{"compound": "bimolecular oxidative-addition reaction between CuCl(g) and HBr(g) producing CuHBrCl(g)", "method": "ωB97X-D3(BJ)", "q(Cu) (Hirshfeld, reactant 1) [e]": 0.42, "Br–H interatomic distance for the bond undergoing reaction in the second reactant [Å]": 1.42, "MBO(Br–H) for the reacting bond in the second reactant": 0.99, "q_Hirshfeld(Br) in reactant 2 [e]": -0.10}